{"compound": "a-InGaZnO₄ model prepared by cooling at 270 K/ps", "system": "Zn atom (bonded to 5 O at 1.94 to 2.37 Å), defect-free quenched configuration #4", "method": "r2SCAN with semicore states", "remark": "such values missed their lab check; a learned potential made the glass", "nuclear quadrupole coupling constant C_Q of ⁶⁷Zn [MHz]": 35.1}
{"compound": "a-InGaZnO (In:Ga:Zn = 1:1:4)", "system": "Zn atom (bonded to 3 O; to 4 O without the defect; 2.38 Å from the defect) at an O vacancy holding two H (charge +2; as one H on metal and a hydroxyl; the missing O was bonded to 1 In and 3 Zn; nearest metals Zn at 1.9 Å, Zn at 2.0 Å, Zn at 2.4 Å, In at 2.6 Å and Ga at 3.1 Å)", "method": "HSE06 on r2SCAN geometries", "remark": "such values missed their lab check; a learned potential made the glass", "nuclear quadrupole coupling constant C_Q of ⁶⁷Zn [MHz]": 47.8}
{"compound": "amorphous ternary oxide containing indium and zinc in a mole ratio of 1 to 2", "system": "Zn atom (bonded to 4 O; 3.58 Å from the defect) at interstitial H (charge -1; as a hydroxyl; nearest metals Zn at 2.5 Å, Zn at 2.5 Å, Zn at 2.6 Å, Zn at 2.6 Å and In at 2.7 Å)", "method": "LAK on r2SCAN geometries", "remark": "such values missed their lab check; a learned potential made the glass; it may ionize in a larger cell; metals trap two of the electrons, and in HSE06 such forms are almost never as stable as charge +1", "nuclear quadrupole coupling constant C_Q of ⁶⁷Zn [MHz]": 21.0}
{"compound": "amorphous ternary oxide containing indium and zinc in a mole ratio of 1 to 3", "system": "Zn atom (bonded to 5 O at 2.00 to 2.16 Å), defect-free quenched configuration #2", "method": "HSE06 on r2SCAN geometries", "remark": "such values missed their lab check; a learned potential made the glass", "nuclear quadrupole coupling constant C_Q of ⁶⁷Zn [MHz]": 18.7}
{"compound": "a-InGaZnO (In:Ga:Zn = 1:3:6)", "system": "Zn atom (bonded to 4 O; 2.96 Å from the defect) at an O vacancy (charge +2; the missing O was bonded to 1 Ga and 3 Zn; nearest metals Zn at 1.9 Å, Zn at 2.4 Å, Ga at 2.8 Å, Zn at 3.0 Å and Zn at 3.1 Å)", "method": "DFT (r2SCAN)", "remark": "such values missed their lab check; a learned potential made the glass", "nuclear quadrupole coupling constant C_Q of ⁶⁷Zn [MHz]": 32.9, "quadrupolar asymmetry": 0.53}
{"compound": "amorphous ternary oxide containing indium and zinc in a mole ratio of 1 to 5", "system": "Zn atom (bonded to 4 O at 1.92 to 1.99 Å), defect-free quenched configuration #1", "method": "r2SCAN with semicore states", "remark": "such values missed their lab check; a learned potential made the glass", "nuclear quadrupole coupling constant C_Q of ⁶⁷Zn [MHz]": 11.9}
{"compound": "amorphous In-Ga-Zn oxide (In:Ga:Zn = 3:1:1)", "system": "Zn atom (bonded to 4 O; to 5 O without the defect; 2.43 Å from the defect) at an O vacancy holding one H (charge +1; as H on metal; the missing O was bonded to 1 In and 3 Zn; nearest metals Zn at 2.0 Å, Zn at 2.1 Å, Zn at 2.4 Å, In at 2.5 Å and In at 3.0 Å)", "method": "DFT (r2SCAN)", "remark": "such values missed their lab check; a learned potential made the glass", "nuclear quadrupole coupling constant C_Q of ⁶⁷Zn [MHz]": -19.6, "quadrupolar asymmetry": 0.80}
{"compound": "a-InGaZnO (In:Ga:Zn = 1:3:2)", "system": "Zn atom (bonded to 3 O and 1 H; to 4 O without the defect; 1.91 Å from the defect) at an O vacancy holding one H (charge +1; as H on metal; the missing O was bonded to 1 In, 1 Ga and 2 Zn; nearest metals Ga at 1.7 Å, Zn at 2.1 Å, Zn at 2.3 Å, In at 2.8 Å and Ga at 3.5 Å)", "method": "HSE06 on r2SCAN geometries", "remark": "such values missed their lab check; a learned potential made the glass", "nuclear quadrupole coupling constant C_Q of ⁶⁷Zn [MHz]": 40.8}
{"compound": "a-InGaZnO (In:Ga:Zn = 2:1:1)", "system": "Zn atom (bonded to 5 O at 2.01 to 2.34 Å), defect-free quenched configuration #4", "method": "r2SCAN with semicore states", "remark": "such values missed their lab check; a learned potential made the glass", "nuclear quadrupole coupling constant C_Q of ⁶⁷Zn [MHz]": 4.3}
{"compound": "amorphous Ga-Zn oxide (Ga:Zn = 1:1)", "system": "Zn atom (bonded to 4 O at 1.92 to 2.05 Å) (the higher in coupling of 2 such), defect-free, quenched sample 1", "method": "r2SCAN with semicore states", "remark": "such values missed their lab check; a learned potential made the glass", "nuclear quadrupole coupling constant C_Q of ⁶⁷Zn [MHz]": 15.3}
{"compound": "a-InGaZnO (In:Ga:Zn = 1:1:2)", "system": "Zn atom (bonded to 4 O; 3.55 Å from the defect) at an O vacancy holding one H (charge -1; as H on metal; the missing O was bonded to 2 In and 2 Zn; nearest metals In at 1.7 Å, Zn at 1.9 Å, Zn at 2.0 Å, Zn at 2.6 Å and Zn at 3.3 Å)", "method": "LAK on r2SCAN geometries", "remark": "such values missed their lab check; a learned potential made the glass; it may ionize in a larger cell; metals trap two of the electrons, and in HSE06 such forms are almost never as stable as charge +1; includes a lasting rearrangement of the glass", "nuclear quadrupole coupling constant C_Q of ⁶⁷Zn [MHz]": 12.8}
{"compound": "a-InGaZnO (In:Ga:Zn = 4:1:1)", "system": "Zn atom (bonded to 4 O at 1.89 to 2.03 Å), defect-free quenched configuration #2", "method": "DFT (r2SCAN)", "remark": "such values missed their lab check; a learned potential made the glass", "nuclear quadrupole coupling constant C_Q of ⁶⁷Zn [MHz]": -20.5, "quadrupolar asymmetry": 0.64}
{"compound": "amorphous In-Zn oxide (In:Zn = 2:1)", "system": "Zn atom (bonded to 4 O at 1.91 to 2.05 Å), defect-free, quenched sample 1", "method": "HSE06 on r2SCAN geometries", "remark": "such values missed their lab check; a learned potential made the glass", "nuclear quadrupole coupling constant C_Q of ⁶⁷Zn [MHz]": 19.8}
{"compound": "a-InGaZnO (In:Ga:Zn = 3:1:2)", "system": "Zn atom (bonded to 4 O; 3.71 Å from the defect) at interstitial H (charge -1; as H on metal; nearest metals Zn at 1.7 Å, In at 2.0 Å, Ga at 2.9 Å, Zn at 2.9 Å and Zn at 3.2 Å)", "method": "HSE06 on r2SCAN geometries", "remark": "such values missed their lab check; a learned potential made the glass; usually not the lowest form at this charge", "nuclear quadrupole coupling constant C_Q of ⁶⁷Zn [MHz]": 15.9}
{"compound": "amorphous In-Zn oxide (In:Zn = 1:1)", "system": "Zn atom (bonded to 4 O at 1.90 to 2.01 Å), defect-free, quenched sample 3", "method": "DFT (r2SCAN)", "remark": "such values missed their lab check; a learned potential made the glass", "nuclear quadrupole coupling constant C_Q of ⁶⁷Zn [MHz]": -15.9, "quadrupolar asymmetry": 0.17}
{"compound": "amorphous In-Ga-Zn oxide (In:Ga:Zn = 1:4:1)", "system": "Zn atom (bonded to 4 O; 3.38 Å from the defect) at an O vacancy holding one H (charge +1; as H on metal; the missing O was bonded to 1 In and 2 Ga; nearest metals Ga at 1.7 Å, Ga at 1.9 Å, In at 2.2 Å, Ga at 3.4 Å and In at 3.4 Å)", "method": "LAK on r2SCAN geometries", "remark": "such values missed their lab check; a learned potential made the glass", "nuclear quadrupole coupling constant C_Q of ⁶⁷Zn [MHz]": 24.8}
{"compound": "amorphous ternary oxide containing gallium and zinc in a mole ratio of 1 to 2", "system": "Zn atom (bonded to 3 O; to 4 O without the defect; 1.85 Å from the defect) at an O vacancy holding one H (charge -1; as H on metal; the missing O was bonded to 1 Ga and 3 Zn; nearest metals Zn at 1.5 Å, Zn at 1.6 Å, Zn at 1.8 Å, Zn at 2.0 Å and Zn at 3.3 Å)", "method": "DFT (r2SCAN)", "remark": "such values missed their lab check; a learned potential made the glass; metals trap two of the electrons, and in HSE06 such forms are almost never as stable as charge +1; the sign means little, as η is near 1", "nuclear quadrupole coupling constant C_Q of ⁶⁷Zn [MHz]": -19.9, "quadrupolar asymmetry": 0.90}
{"compound": "amorphous Ga-Zn oxide (Ga:Zn = 1:5)", "system": "Zn atom (bonded to 4 O at 1.91 to 2.06 Å) (the lower in coupling of 2 such), defect-free, quenched sample 2", "method": "r2SCAN with semicore states", "remark": "such values missed their lab check; a learned potential made the glass", "nuclear quadrupole coupling constant C_Q of ⁶⁷Zn [MHz]": -25.9}
{"compound": "a-InGaZnO (In:Ga:Zn = 5:1:3)", "system": "Zn atom (bonded to 4 O; 3.58 Å from the defect) at an O vacancy (charge +2; the missing O was bonded to 1 In, 1 Ga and 2 Zn; nearest metals Zn at 2.0 Å, Zn at 2.3 Å, In at 2.6 Å, Ga at 2.9 Å and Ga at 3.2 Å)", "method": "LAK on r2SCAN geometries", "remark": "such values missed their lab check; a learned potential made the glass; includes a lasting rearrangement of the glass", "nuclear quadrupole coupling constant C_Q of ⁶⁷Zn [MHz]": 16.9}
{"compound": "a-InGaZnO (In:Ga:Zn = 2:1:2)", "system": "Zn atom (bonded to 4 O; 3.97 Å from the defect) at interstitial H (charge +1; as a hydroxyl; nearest metals Zn at 2.4 Å, Zn at 2.5 Å, In at 2.8 Å, Ga at 3.0 Å and In at 3.1 Å)", "method": "LAK on r2SCAN geometries", "remark": "such values missed their lab check; a learned potential made the glass; the sign means little, as η is near 1", "nuclear quadrupole coupling constant C_Q of ⁶⁷Zn [MHz]": -27.9}
{"compound": "a-InGaZnO (In:Ga:Zn = 3:2:1)", "system": "Zn atom (neighbours O at 1.94, 1.99, 2.03 and 2.03 Å; nearest metal Ga at 3.02 Å; 2.9 Å from the defect) at an O vacancy (charge +2; the missing O was bonded to 3 In and 1 Ga; nearest metals Ga at 2.1 Å, In at 2.3 Å, In at 2.4 Å, In at 2.8 Å and Zn at 2.9 Å)", "method": "LAK on r2SCAN geometries", "remark": "such values missed their lab check; a learned potential made the glass; includes a lasting rearrangement of the glass", "nuclear quadrupole coupling constant C_Q of ⁶⁷Zn [MHz]": 21.5, "quadrupolar asymmetry": 0.63}